{"formula": "Sr₃MgGe₂", "sg": "Pn-3m", "xc": "DFT-LDA", "remark": "doubtful: it includes the strain energy of another functional's geometry", "E_mix (ref. Mg₂Ge and Sr₂Ge, both Fm-3m) [meV/atom]": 83.04}